DFT results

| Crystal | Symmetry | Method | Remark | Energy of mixing from Ca2SnBi and Ba2SnBi in the P4/mmm structure [meV/atom] |
|---|---|---|---|---|
| BaCaSnBi | Pmmm, No. 47 | PBEsol+D3 | doubtful: it includes the strain energy of another functional's geometry | 50.42 |